Simulation summary

[DFT-PBEsol] MoW (space group P21/m, #11): electrical resistivity at 300 K = 5.3 μΩ·cm
[DFT-PBEsol] Ge2InTe3 (space group P-3m1, #164): electrical resistivity at 300 K = 51.6 μΩ·cm
[DFT-PBEsol] MoRh (space group P4/mmm): electrical resistivity at 300 K = 6.3 μΩ·cm
[DFT-PBEsol] Al4IrPt (space group C2/m, #12): electrical resistivity at 300 K = 42.6 μΩ·cm
[DFT-PBEsol] In3Te (space group R-3m, #166): electrical resistivity at 300 K = 23.4 μΩ·cm
[DFT (r2SCAN)] TiAl2 (space group P21/m): electrical resistivity at 300 K = 33.8 μΩ·cm
[DFT-PBEsol] RuAuZn2 (space group Fm-3m): electrical resistivity at 300 K = 5.2 μΩ·cm
[DFT (r2SCAN)] PdZnIn4 (space group P4/mmm): electrical resistivity at 300 K = 8.3 μΩ·cm
[DFT-PBEsol] NiZnAl (space group P42/mmc): electrical resistivity at 300 K = 6.5 μΩ·cm
[DFT-PBEsol] TiW (space group I4/mmm, #139): electrical resistivity at 300 K = 39.2 μΩ·cm
[DFT (r2SCAN)] β-ditantalum hydride: electrical resistivity at 300 K = 12.0 μΩ·cm
[DFT-PBEsol] BaInMgPt2 (space group I-4m2, #119): electrical resistivity at 300 K = 16.3 μΩ·cm